Measurements on MgGeP2 (sphalerite, F-43m) find a band gap of 2.0 eV. According to mBJ, chalcopyrite magnesium germanium phosphide has a calculated energy gap of 2.21 eV. At the hybrid DFT (HSE06) level, InCu2Sn4 (space group R-3m) shows a frequency of the lowest Γ-point optical mode (negative values denote imaginary frequencies) of 50.45 1/cm. At the DFT (r2SCAN) level, NbTa4 (space group I4/mmm) (lattice fixed to that of NbW4) shows a ρλ product along [001] of 4.770 10⁻¹⁶ Ω m². According to DFT (LDA), beta-GaS (space group P63/mmc) (+3.6% shear strain between [1-100] and [0001]) has a strain energy E_s of 0.985 meV/atom and a τ_shear of 0.398 GPa.